DFT results

compound & symmetry & case & theory & remark & result \\
\hline
Ge-I & - & Va(Ge)–As(Ge) complex, at the measured lattice, charge -1, atom: Ge with 3 Ge at 2.45 to 2.46 Å and 1 As at 2.48 Å, 2.5 Å from the defect & r2SCAN & the ground state's spin is unsure & Bader charge of Ge (ground state) 0.09 e; change in the Bader charge of Ge (from the perfect crystal) 0.09 e \\
pristine molybdenum (110) substrate & - & Ge atom (bonded to 4 Mo of the surface) of reacted GeCl4 (split into Ge (on Mo) and 4 × Cl (on Mo)), areal coverage of 0.89 per square nanometer & r2SCAN on r2SCAN+rVV10 geometries & other products may be lower & Bader charge of Ge (ground state) -0.29 e; Bader charge of Ge (with the core hole, counting its charge) -0.55 e; adsorbate's gain of Bader electrons with the core hole (which overstates the charge transfer) 1.25 \\
Ge atom inserted into amorphous Zr2Al2O7 & - & q = +4, average of the lowest-energy sites of the cells & r2SCAN & a learned potential made the glass & Bader charge of Ge 2.55 e; net spin moment 0.0 μB \\
alpha-Al2O3 & - & La(Al)–Ge(Al) complex, charge +1, atom: Ge with 6 O at 1.88 to 1.93 Å, part of the defect & r2SCAN & - & Bader charge of Ge (ground state) 2.53 e \\
IrSi & Pnma & Ge migration by the vacancy mechanism, on Si's site, paired with a vacancy of Si, axes b < a < c & r2SCAN & - & Bader charge of Ge (at the transition state) 0.50 e; magnetic moment of Ge (at the transition state) 0 μB; relaxation volume (at the transition state) 0.9 Å³; shortest Ge-Si distance (at the transition state) 2.42 Å; shortest Ge-Ir distance (at the transition state) 2.44 Å \\
Ge atom inserted into amorphous W50Si20N30 & - & relaxed from the largest voids, site-averaged & r2SCAN & a learned potential made the glass & Bader charge of Ge (at rest) -0.14 e; Bader volume of Ge (at rest) 15.5 Å³; magnetic moment of Ge (at rest) 0 μB; distance from Ge to its nearest atom (at rest) 2.38 Å \\
TiB2 & P6/mmm, hexagonal & Ge diffusion by exchange with a vacancy, on the Ti sublattice, in a pair with one Ti vacancy & r2SCAN & - & Bader charge of Ge (in the lowest state) 0.46 e; magnetic moment of Ge (in the lowest state) 0 μB; relaxation volume (in the lowest state) 3.7 Å³; shortest Ge-B distance (in the lowest state) 2.00 Å; shortest Ge-Ti distance (in the lowest state) 2.59 Å \\
pristine β-Si3N4(0001) & - & Ge atom (in GeH3; bonded to 3 H, and to N of the surface) of reacted GeH4 (split into GeH3 (on N and Si) and H (on Si)), areal coverage of 0.67 per square nanometer & r2SCAN on r2SCAN+rVV10 geometries & the surface is metastable, as it has a lower form; other products may be lower & Bader charge of Ge (ground state) 1.54 e; Bader charge of Ge (with the core hole, counting its charge) 1.54 e; adsorbate's gain of Bader electrons with the core hole (which overstates the charge transfer) 0.48 \\